{"compound": "tetragonal indium molybdenum oxide In2MoO6", "space_group": "P42/mnm, #136", "method": "r2SCAN meta-GGA", "K_0 [GPa]": 189}
{"compound": "orthorhombic thulium mercury sulfide Tm4HgS2", "space_group": "Cmcm, #63", "method": "r2SCAN meta-GGA", "formation enthalpy [eV per atom]": -1.5}
{"compound": "WTe3O12", "space_group": "P-1", "method": "r2SCAN meta-GGA", "formation enthalpy [eV per atom]": -1.3}
{"compound": "orthorhombic titanium iron silicide TiFe14Si", "space_group": "Cmmm, #65", "method": "phonons alone in PBEsol, with the spins held in order, at 300 K", "electron mean free path due to electron-phonon scattering at 300 K [nm]": 5.8, "phonon-limited electrical resistivity at 300 K [micro-ohm cm]": 24.74}
{"compound": "orthorhombic tantalum ruthenium phosphide TaRuP", "space_group": "Pnma, #62", "method": "r2SCAN meta-GGA", "solar-weighted absorptance of a planar surface [%]": 44, "light transmittance τ_v of a layer of thickness 200 nm under daylight illumination [%]": 0.00, "−Re(ε)/Im(ε) at a wavelength of 555 nm": 0.00, "R at 555 nm [%]": 55, "ΔR between polarizations at 555 nm [points]": 10}
{"compound": "Ruddlesden-Popper barium orthoplumbate", "system": "start: r²SCAN", "method": "G₀W₀@r²SCAN", "minimum over k of E_c(k) − E_v(k) in r2SCAN-based G0W0 [eV]": 3.09, "minimum direct gap minus fundamental gap from G0W0 on top of r2SCAN [eV]": 0.55}
{"compound": "olivine-type CaYGaO4", "method": "r2SCAN meta-GGA", "r2SCAN high-frequency relative permittivity": 3.42}
{"compound": "GaGe2As", "space_group": "I-42d", "method": "r²SCAN+rVV10", "crystal density [g cm⁻³]": 5.25, "energy relative to competing phases [meV/atom]": 174, "cohesive energy [eV per atom]": 3.60}
{"compound": "cubic magnesium mercury telluride Mg3HgTe4", "space_group": "P-43m, #215", "method": "HSEsol", "magnetic moment per atom [μB per atom]": 0.0}
{"compound": "tetragonal magnesium manganese chromium oxide Mg30MnCrO32", "space_group": "P4/mmm, #123", "method": "Boltzmann equation in r²SCAN+U", "r2SCAN+U BTE mode-averaged phonon linewidth normalized by frequency at 300 K [%]": 1.14}
{"compound": "orthorhombic lutetium molybdenum carbide LuMoC2", "space_group": "Pnma, #62", "method": "r2SCAN meta-GGA", "average volume per atom [Å3/atom]": 12}
{"compound": "hexagonal SrMgAg2 intermetallic", "space_group": "P63/mmc, #194", "method": "phonons alone in r²SCAN, at 300 K", "r2SCAN electron mean free path at 300 K, including any spin-orbit correction [nm]": 13.2, "phonon-limited electrical resistivity at 300 K (r2SCAN, including any spin-orbit correction) [micro-ohm cm]": 10.69}
{"compound": "tetragonal ScAgSn2 intermetallic", "space_group": "P4/mmm, #123", "method": "r2SCAN meta-GGA", "average volume per atom [Å3/atom]": 22}
{"compound": "DyIr2Si2", "space_group": "I4/mmm", "system": "(105) surface", "method": "r2SCAN meta-GGA", "E_vac − E_F [eV]": 4.0}
{"compound": "trigonal Ru2Al3 intermetallic", "space_group": "P-3m1, #164", "system": "(0001) face", "method": "r2SCAN meta-GGA", "surface energy σ [J/m2]": 1.9}
{"compound": "orthorhombic lithium calcium phosphide LiCaP", "space_group": "Pnma, #62", "method": "HSE06 hybrid DFT", "computed energy gap [eV]": 2.0}